First-principles data

1. adsorbate-free TiN(100) paired with non-crystalline SiO2 bearing 4.1 OH per square nanometre, initial uptake of bis(cyclopentadienyl)dihydridomolybdenum after the inhibitor aniline (100 Pa; a layer with a one-molecule gap in each cell wherever it stays), partial pressure of the precursor: 10 Pa: transition-state theory on optB88-vdW//r2SCAN+rVV10 (no better than guessing on published processes) (remark: r2SCAN+rVV10 missed its lab check on sticking probabilities; first steps on ideal surfaces, not a film's selectivity; one patch of a glass that a learned potential made; the limits are for a further step that takes 1 s or no time; the slab has a lower form; this approach missed its lab check on selectivity; uptake on SiO2 may be too high; uptake on TiN(100) is rough) lower limit of log10 of the uptake rate on TiN(100) over that on SiO2 (150 °C) -39.3, lower limit of log10 of the uptake rate on TiN(100) over that on SiO2 (250 °C) -31.5, upper limit of log10 of the uptake rate on TiN(100) over that on SiO2 (150 °C) -36.3, upper limit of log10 of the uptake rate on TiN(100) over that on SiO2 (250 °C) -29.5